Simulation summary

Formula, System, Method, Remark, Result
Hf_Zn + H near the interface of amorphous Al2O3 on amorphous InGaZn4O7, 2.3 Å into the amorphous InGaZn4O7 from interface 1, DFT (r2SCAN), one site in one model; one charge is only metastable; not checked against measurements, (+2/+1) charge transition level above the VBM of amorphous InGaZn4O7 -1.00 eV
O_i near the a-HfO2/a-InGaZn4O7 interface, "0.5 Å into the amorphous InGaZn4O7 from interface 1, bonded to 2 O at charge +2, bonded to 2 Hf + 1 Zn at charge -2", DFT (r2SCAN), one site in one model; a metastable level in HSE06; the glass itself may hold the carrier; the defect moves or rebonds away from this site; the same calculation in HSE06 missed its lab check, (0/-1) charge transition level above the VBM of amorphous InGaZn4O7 0.99 eV